crystal	space group	theory	total spin magnetic moment with spin-orbit coupling [μB per formula unit]
PbAl3(BO3)4	R32	r²SCAN	0.74
Hf3Ti3In2	Pmmm	r²SCAN	0.79
tetragonal Zn2Ca5Sb	No. 140	r²SCAN	1.45
KBa2TeO6	P21/c	r²SCAN	1.00
RbNa2Np3S8	Cm	r2SCAN+rVV10	7.64
monoclinic Pu3HgTl4O12	No. 12	r2SCAN+U	5.63
tetragonal Ni15Hf	No. 123	r²SCAN	9.29
tetragonal Cu2HfSc3	No. 99	r²SCAN	1.60